Simulation summary

| Compound | Symmetry | Functional | Remark | Net magnetic moment [μB/atom] |
|---|---|---|---|---|
| KMnBi | P4/nmm | DFT-r2SCAN | - | 0.00 |
| IrSbP | P2_1/c | DFT-r2SCAN | - | 0.00 |
| TaFeCoSi | F-43m | DFT-r2SCAN | - | 0.50 |
| Ca2PH | R-3m | r²SCAN+rVV10 | - | 0.00 |
| MoI3 | R-3 | r²SCAN+U+rVV10 | - | 0.75 |
| LuOF | P21/c | r²SCAN+D4 | - | 0.00 |
| Ca3Ga2Sn2 | Immm | DFT-r2SCAN | - | 0.00 |
| Na5Hg3 | P6_3/mcm | DFT-PBE | - | 0.00 |
| EuNi2P2 | I4/mmm | DFT-r2SCAN | - | 0.00 |
| LaScS3 | Pnma | r²SCAN+rVV10 | - | 0.00 |
| Na2BaCdBi2 | Pmc2_1 | r²SCAN+rVV10 | - | 0.00 |
| Ni3SnSbS2 | R-3m | DFT-r2SCAN | - | 0.00 |
| CsLi3Cd2Se4 | I-4m2 | DFT-r2SCAN | - | 0.00 |
| Cs2PdBr6 | I4/mmm | optB86b-vdW | - | 0.00 |
| Ti3Ta5Ru8 | Pm-3m | DFT-PBE | - | 0.00 |
| K2Tl4Cu3Cl10 | Pmm2 | DFT-r2SCAN | the magnetic order is undecided | 0.05 |
| UO3 | Pm-3n | r²SCAN+U | the magnetic order is undecided | 0.00 |
| Ti4Al2CN | P-3m1 | DFT-r2SCAN | - | 0.00 |
| Tl2Cd2Hf3S9 | C2/m | r²SCAN+rVV10 | - | 0.00 |
| SrSiO3 | P2_1 | DFT-PBE | - | 0.00 |
| Mn4B3C | Amm2 | DFT-PBE | - | 0.00 |
| K2HgSnAs2 | Ibam | HSEsol | - | 0.00 |
| anti-PbCl2-type Cs2Se | - | DFT-r2SCAN | - | 0.00 |
| YMn2As2 | I4/mmm | DFT-r2SCAN | - | 0.00 |